With r²SCAN + spin-orbit coupling, we obtain for ordered GeSe0.875S0.125 in P-1 (remark: The undoped crystal's own electrons and holes change the coefficient by 10 μV/K or more up to 10¹⁸ per cm³ at 900 K, and the second set's often at heavier doping and lower temperature too. Those values hang on the gap, and on giving electrons and holes the same relaxation time. r2SCAN usually makes a gap too narrow. HSE06 gives these bands a gap of 1.39 eV) a σ/τ (undoped, 600 K) of 0.00028 ×10¹⁸ per Ω m s and a σ/τ (undoped, 900 K) of 0.017 ×10¹⁸ per Ω m s.